formula & space group & case & theory & remark & result \\
\hline
ordered Si$_{0.5}$Sn$_{0.5}$ & No. 69 & neutral vacancy on the Si sublattice, supercell of 32 atoms & GGA-PBEsol & - & density of states within about 0.4 eV of the Fermi energy 0.233 states/eV per atom \\
GaMo$_2$C MAX phase & - & Zn at the Ga position, 1/8 substitution & HSE & - & density of states within about 0.4 eV of the Fermi energy 0.422 states/eV per atom \\
ZnNi$_2$RhSc$_4$ & No. 166 & Ga at the Zn position, 1/4 substitution & GGA-PBEsol & - & density of states within about 0.4 eV of the Fermi energy 0.673 states/eV per atom \\
Y3AlC3 & Pmma & B substituting for C (next to 1 Al), 1 in 12 & r²SCAN & - & density of states within about 0.4 eV of the Fermi energy 0.303 states/eV per atom \\
FeTa$_2$B$_2$ & No. 127 & neutral vacancy on the Fe sublattice, supercell of 30 atoms & GGA-PBEsol & - & density of states within about 0.4 eV of the Fermi energy 0.472 states/eV per atom; degree of spin polarisation around E$_F$ 40.37 %; net magnetic moment of the simulation cell (spin only) 7.397 Bohr magnetons; highest spin moment of any atom 1.542 Bohr magnetons \\
In$_3$Au$_4$Sb$_3$Bi$_2$ & No. 8 & - & WC & - & density of states within about 0.4 eV of the Fermi energy 0.372 states/eV per atom \\
Zr2Ti3VC6 & P4/mmm & Ta substituting for Ti (site 2 of 2), 1 in 12 & HSE12s & - & density of states within about 0.4 eV of the Fermi energy 0.196 states/eV per atom \\
Sn$_7$Pd$_5$ & No. 107 & neutral O interstitial defect, supercell of 36 atoms & r²SCAN & - & density of states within about 0.4 eV of the Fermi energy 0.332 states/eV per atom \\
AlV$_8$Nb$_3$ & No. 156 & neutral Al-on-Nb antisite defect (next to 4 Nb and 12 V), supercell of 36 atoms & HISS & - & density of states within about 0.4 eV of the Fermi energy 0.763 states/eV per atom \\
Pd$_2$HfTe$_6$ & No. 164 & I at the Te position (site 2 of 3), 1/24 substitution & BEEF-vdW & - & density of states within about 0.4 eV of the Fermi energy 0.507 states/eV per atom \\
Cu$_2$Ag$_5$Co$_7$ & No. 156 & Ni at the Co position (site 1 of 7), 14.3% Ni substitution & vdW-DF2 & - & density of states within about 0.4 eV of the Fermi energy 0.777 states/eV per atom; degree of spin polarisation around E$_F$ -60.80 %; net magnetic moment of the simulation cell (spin only) 10.81 Bohr magnetons; highest spin moment of any atom 1.736 Bohr magnetons \\
TaSn3TeS5Se2 & Pm & - & DFT-LDA & - & density of states within about 0.4 eV of the Fermi energy 0.229 states/eV per atom \\
Ag$_5$Pt$_3$ & No. 166 & neutral vacancy on the Ag sublattice (site 3 of 3), supercell of 32 atoms & GGA-PBEsol & - & density of states within about 0.4 eV of the Fermi energy 0.447 states/eV per atom \\
Cr$_{23}$C$_6$ & No. 225 & - & r2SCAN+rVV10 & - & density of states within about 0.4 eV of the Fermi energy 0.775 states/eV per atom \\
Ba3Pb5 & Cmcm & Ga substituting for Pb (11-fold site), 1 in 20 & GGA-PBEsol & - & density of states within about 0.4 eV of the Fermi energy 0.490 states/eV per atom \\
CuAgSrSi$_2$ & No. 119 & Pt at the Ag position, 1/5 substitution & HSE & - & density of states within about 0.4 eV of the Fermi energy 0.287 states/eV per atom \\
CaCu4P2 & R-3m & - & rVV10 & - & density of states within about 0.4 eV of the Fermi energy 0.205 states/eV per atom \\
BiGa$_3$ & No. 99 & Sb at the Bi position, 1/8 substitution & optB88-vdW & - & density of states within about 0.4 eV of the Fermi energy 0.469 states/eV per atom \\
ZnLa$_3$O & No. 74 & neutral vacancy on the Zn sublattice, supercell of 30 atoms & r2SCAN+SOC & - & density of states within about 0.4 eV of the Fermi energy 0.750 states/eV per atom \\
Mn2Al & I4/mmm & Re substituting for Mn, 1 in 18 & HSE & doubtful: the k-mesh, or the interpolation on it, may be too coarse & density of states within about 0.4 eV of the Fermi energy 0.586 states/eV per atom \\
InPt$_5$ & No. 189 & Ag at the Pt position (next to 2 In and 10 Pt), 1/30 substitution & r²SCAN & - & density of states within about 0.4 eV of the Fermi energy 0.905 states/eV per atom \\
CoFe$_2$Ge & No. 216 & - & WC & - & density of states within about 0.4 eV of the Fermi energy 0.648 states/eV per atom; degree of spin polarisation around E$_F$ -4.72 %; highest spin moment of any atom 2.720 Bohr magnetons \\
Al$_2$Cu$_3$Y & No. 63 & neutral Al-on-Y antisite defect, supercell of 24 atoms & vdW-DF3-opt1 & - & density of states within about 0.4 eV of the Fermi energy 0.437 states/eV per atom \\
TaNb11 & Immm & - & r2SCAN+SOC & - & density of states within about 0.4 eV of the Fermi energy 1.379 states/eV per atom \\
BiIn$_2$Ca & No. 123 & neutral vacancy on the Ca sublattice, supercell of 32 atoms & r²SCAN & doubtful & density of states within about 0.4 eV of the Fermi energy 0.440 states/eV per atom \\
SnRh$_2$Cr & No. 139 & - & AM05 & - & density of states within about 0.4 eV of the Fermi energy 0.673 states/eV per atom; highest spin moment of any atom 2.837 Bohr magnetons \\
InHf$_5$ & No. 123 & neutral He interstitial defect, supercell of 24 atoms & GGA-PBEsol & - & density of states within about 0.4 eV of the Fermi energy 0.984 states/eV per atom \\
GaB2As2Sb & Cm & neutral F interstitial, 30-atom cell & HSE12s & - & density of states within about 0.4 eV of the Fermi energy 0.067 states/eV per atom \\
Pd$_6$Sb$_2$P & No. 157 & neutral Sb-on-Pd antisite defect (12-fold site), supercell of 27 atoms & r²SCAN & - & density of states within about 0.4 eV of the Fermi energy 0.413 states/eV per atom \\
SrRuFeGe2 & I-4m2 & neutral Fe vacancy, 25-atom cell & GGA-PBEsol & - & density of states within about 0.4 eV of the Fermi energy 0.713 states/eV per atom; degree of spin polarisation around E$_F$ -28.98 %; net magnetic moment of the simulation cell (spin only) 6.201 Bohr magnetons; highest spin moment of any atom 1.731 Bohr magnetons \\
ordered V$_2$Al$_{2.5}$Ga$_{0.5}$ & No. 2 & - & r²SCAN & - & density of states within about 0.4 eV of the Fermi energy 0.418 states/eV per atom; alloy formation enthalpy from the C2/m parent compounds V$_2$Al$_3$ and V$_2$Ga$_3$ -3.540 meV atom⁻¹ \\
CdNi$_4$Yb & No. 216 & Cu at the Ni position, 1/16 substitution & mBEEF & 4f moments left out & density of states within about 0.4 eV of the Fermi energy 0.786 states/eV per atom; degree of spin polarisation around E$_F$ -38.10 %; highest spin moment of any atom 0.442 Bohr magnetons \\